* SrLaZn2Si2 (strontium lanthanum zinc silicide) in P-3m1, (0001) face, outermost layer ZnSi, subsurface La: r2SCAN meta-GGA work function 4.23 eV